First-principles data

SrPdCu4 in P-6m2 by PET-OMat-S (machine-learned potential) -> stiffness matrix element C44 40.78 GPa, VRH Poisson's ratio 0.318, v_L (polycrystal) 4.257 km/s, v_t (polycrystal) 2.199 km/s, θ_D from elastic constants 287.0 K
InCaSrNaBr6 in R3, #146 by MACE-MPA-0 (machine-learned potential) -> stiffness matrix element C44 8.69 GPa, VRH Poisson's ratio 0.351, v_L (polycrystal) 2.842 km/s, v_t (polycrystal) 1.362 km/s, θ_D from elastic constants 137.8 K
AlInO2 in P63/mmc, #194 by PET-OMAD-S (machine-learned potential) -> stiffness matrix element C44 66.62 GPa, VRH Poisson's ratio 0.249, v_L (polycrystal) 6.891 km/s, v_t (polycrystal) 3.982 km/s, θ_D from elastic constants 577.7 K
Hf3BN in R3m by DFT (PBEsol) -> stiffness matrix element C44 38.85 GPa, intraband plasma frequency ω_p (isotropic average) 3.162 eV, unscreened plasma energy in the basal plane 3.245 eV, ω_p ∥ c 2.990 eV, direction-averaged ρλ 17.86 10⁻¹⁶ Ω m², ρ_0λ within the basal plane 17.21 10⁻¹⁶ Ω m²
YGaCO in R-3m by MACE-MPA-0 (machine-learned potential) -> stiffness matrix element C44 62.80 GPa, VRH Poisson's ratio 0.282, v_L (polycrystal) 6.283 km/s, v_t (polycrystal) 3.461 km/s, θ_D from elastic constants 480.5 K
CsKBr2 in Fm-3m by DFT (LDA) -> stiffness matrix element C44 6.80 GPa, VRH Poisson's ratio 0.316, v_L (polycrystal) 2.850 km/s, v_t (polycrystal) 1.478 km/s, θ_D from elastic constants 155.0 K
InGaS2 in R3m, #160 by PET-OMAD-S (machine-learned potential) -> stiffness matrix element C44 21.60 GPa, VRH Poisson's ratio 0.289, v_L (polycrystal) 4.078 km/s, v_t (polycrystal) 2.221 km/s, θ_D from elastic constants 266.8 K
Mo2Ti3 in R-3m, #166 by SevenNet-0 (machine-learned potential) -> stiffness matrix element C44 29.38 GPa, VRH Poisson's ratio 0.418, v_L (polycrystal) 5.545 km/s, v_t (polycrystal) 2.084 km/s, θ_D from elastic constants 279.0 K [measured: Ti0.6Mo0.4 (alloy, bcc (β), Im-3m): Debye temperature = 365 K (calorimetric, low-temperature specific heat)]
TiLaN2 in R-3m, #166 by PET-MAD-S 1.6 (machine-learned potential) -> stiffness matrix element C44 134.1 GPa, VRH Poisson's ratio 0.228, v_L (polycrystal) 7.016 km/s, v_t (polycrystal) 4.166 km/s, θ_D from elastic constants 584.4 K
Pb2SiGeC2 in P3m1, #156 by PET-MAD-S 1.6 (machine-learned potential) -> stiffness matrix element C44 9.00 GPa, highest Gamma-point phonon wavenumber of the calculated cell 669.2 cm⁻¹, VRH Poisson's ratio 0.293
GaY2Sc3N6 in P3m1, #156 by PET-MAD-S 1.6 (machine-learned potential) -> stiffness matrix element C44 115.6 GPa, VRH Poisson's ratio 0.312, v_L (polycrystal) 7.008 km/s, v_t (polycrystal) 3.667 km/s, θ_D from elastic constants 501.8 K
InPt2W in P4/mmm, #123 by PET-MAD-S 1.6 (machine-learned potential) -> stiffness matrix element C44 43.93 GPa, VRH Poisson's ratio 0.349, v_L (polycrystal) 3.881 km/s, v_t (polycrystal) 1.867 km/s, θ_D from elastic constants 245.4 K
RePd8 in I4/mmm by MACE-MPA-0 (machine-learned potential) -> stiffness matrix element C44 99.15 GPa, VRH Poisson's ratio 0.326, v_L (polycrystal) 4.731 km/s, v_t (polycrystal) 2.404 km/s, θ_D from elastic constants 323.6 K
Nb2SrO6 in P-31m, #162 by PET-OMat-S+D3(BJ) (machine-learned potential) -> stiffness matrix element C44 37.98 GPa, highest Gamma-point phonon wavenumber of the calculated cell 715.4 cm⁻¹, VRH Poisson's ratio 0.313, v_L (polycrystal) 5.685 km/s, v_t (polycrystal) 2.964 km/s, θ_D from elastic constants 403.9 K
Cd5OS4 in I-4m2 by PET-OMAD-S (machine-learned potential) -> stiffness matrix element C44 21.82 GPa, VRH Poisson's ratio 0.389, v_L (polycrystal) 4.122 km/s, v_t (polycrystal) 1.760 km/s, θ_D from elastic constants 209.2 K
Hg2Zn2SeTe3 in P3m1, #156 by Stillinger-Weber (force field) -> stiffness matrix element C44 15.63 GPa, VRH Poisson's ratio 0.337, v_L (polycrystal) 3.232 km/s, v_t (polycrystal) 1.603 km/s, θ_D from elastic constants 173.2 K